Calculated properties

free-standing Hf0.5Zr0.5O2 slab (parent phase: antipolar orthorhombic Pbca, orientation: (100), cation layers: 6), indexed on a 10.0 × 5.2 × 5.1 Å cell, Hf and Zr in alternate planes, with 1 H2O taken up on each face per 27 Å² cell / one-shot HSE06 on r²SCAN+rVV10 orbitals and geometries (remark: the same calculation in r2SCAN+rVV10 missed its lab check; the bare film is only metastable) / adsorption energy per H2O relative to the bare film (negative if favorable): -1.732 eV